## the aqueous cleavage of the Si-N bond of Si(NHSiH3)2(OH)-NHSiH3 (a cluster model of silicon nitride) by H3PO4, 3 further explicit waters, etchant at 1 mol/L, associative path
PBE0-D3(BJ)/SMD//B3LYP-D4 results
remark: this method missed its lab check
Gibbs free energy of the first intermediate (adduct) relative to the separated reactants at 25 °C: 8.1 kJ mol⁻¹
G(INT2, adduct) − G(separated reactants) at 25 °C: 4.5 kJ mol⁻¹
Gibbs free energy change ΔG on going from the separated reactants to the second TS (Si–N scission) at 25 °C: 9.1 kJ mol⁻¹

## the aqueous cleavage of the Hf-O bond of Hf(OH)3-OHf(OH)3 (a cluster model of HfO2) by oxalic acid, 3 further explicit waters, etchant at 1 mol/L, a path on which the metal first binds the new group
LC-ωPBE-D3(BJ)/SMD//B3LYP-D4 results
remark: this method missed its lab check; includes the metal's uptake of water; the metal may hold too few waters; forms with a further bridge, which can be much lower, were left out
ΔG for forming the first intermediate, with the bond unbroken and a new non-water ligand on the metal, from the separate reactants at 25 °C: -154.3 kJ mol⁻¹
free energy of the second transition state (formation of the Hf–O bond) relative to the isolated reactants at 25 °C: -128.6 kJ mol⁻¹
G<sub>rel</sub> of intermediate 2 after coordination of a new non-water ligand to the metal and before bond cleavage (25 °C, reference: separated reactants): -182.2 kJ mol⁻¹
G<sub>rel</sub> of the 3rd TS (Hf-O bond-breaking step, T = 25 °C, zero at isolated reactants): -128.2 kJ mol⁻¹
Gibbs energy ΔG of the post-reactive complex relative to the reactants at infinite separation (25 °C): -167.1 kJ mol⁻¹

## Si–O bond cleavage in Si(OSiH<sub>3</sub>)F<sub>2</sub>-OSiH<sub>3</sub> (a cluster model of SiO<sub>2</sub>) by H<sub>3</sub>PO<sub>4</sub> in aqueous solution, 3 additional explicit water molecules, 1 M etchant, associative mechanism
DLPNO-CCSD(T)/CBS//B3LYP-D4 plus ωB97M-V/SMD solvation results
remark: this method missed its lab check
Gibbs free energy of the first intermediate (adduct) relative to the separated reactants at 25 °C: 44.9 kJ mol⁻¹
G<sub>rel</sub> of the 2nd TS (H transfer, 25 °C, reference: reactants at infinite separation): 66.9 kJ mol⁻¹
Gibbs free energy of the third intermediate (adduct) relative to the separated reactants at 25 °C: 67.6 kJ mol⁻¹

## Si–O bond cleavage in SiF<sub>3</sub>-OSiF<sub>3</sub> (a cluster model of SiO<sub>2</sub>) by HF<sub>2</sub>⁻ in aqueous solution, 3 additional explicit water molecules, 1 M etchant, associative mechanism
r2SCAN-D4/SMD//B3LYP-D4 results
remark: this method missed its lab check
Gibbs free energy of the first intermediate (adduct) relative to the separated reactants at 25 °C: -41.1 kJ mol⁻¹
Gibbs free energy of TS2 (Si–F bond formation with H transfer) relative to the separated reactants at 25 °C: -36.7 kJ mol⁻¹
G(INT2, adduct) − G(separated reactants) at 25 °C: -65.3 kJ mol⁻¹
G<sub>rel</sub> of the 3rd TS (Si–O bond scission with H transfer, T = 25 °C, zero at isolated reactants): -50.0 kJ mol⁻¹
Gibbs energy ΔG of the post-reactive complex relative to the reactants at infinite separation (25 °C): -73.7 kJ mol⁻¹

## attack of aqueous OH⁻ on the SiGe cluster model SiF<sub>3</sub>-Si(SiH<sub>3</sub>)<sub>2</sub>GeH<sub>3</sub> with cleavage of the Si–Si bond, 3 additional explicit water molecules, 1 M etchant, associative mechanism
LC-ωPBE-D3(BJ)/SMD//B3LYP-D4 results
remark: this method missed its lab check
Gibbs free energy of the first intermediate (adduct) relative to the separated reactants at 25 °C: -67.4 kJ mol⁻¹
free energy of the second transition state (formation of the Si–O bond) relative to the isolated reactants at 25 °C: -27.0 kJ mol⁻¹
G(INT2, adduct) − G(separated reactants) at 25 °C: -34.8 kJ mol⁻¹
Gibbs free energy of the Si–Si-cleavage TS3 relative to the free reactants at 25 °C: 2.0 kJ mol⁻¹
ΔG(INT3) vs. separated reactants (bond broken, new group on the center, 25 °C): -27.2 kJ mol⁻¹
relative Gibbs energy of TS4 (hydrogen transfer, 25 °C, separated reactants taken as zero): -25.0 kJ mol⁻¹

## reaction of HF<sub>2</sub>⁻ with SiF<sub>3</sub>-CH<sub>2</sub>NH<sub>2</sub> in water that breaks the Si-C bond (cluster model of an as-made or post-plasma low-k film), 3 additional explicit water molecules, 1 M etchant, associative mechanism
ωB97M-V/C-PCM//B3LYP-D4 results
remark: this method missed its lab check
Gibbs free energy of the first intermediate (adduct) relative to the separated reactants at 25 °C: -52.4 kJ mol⁻¹
free energy of the second transition state (formation of the Si–F bond) relative to the isolated reactants at 25 °C: -29.5 kJ mol⁻¹
G(INT2, adduct) − G(separated reactants) at 25 °C: -74.5 kJ mol⁻¹
Gibbs energy of the third transition state relative to the separated reactants (Si-C breaks and 3 H transfers, 25 °C): 47.5 kJ/mol
Gibbs energy ΔG of the post-reactive complex relative to the reactants at infinite separation (25 °C): -177.2 kJ mol⁻¹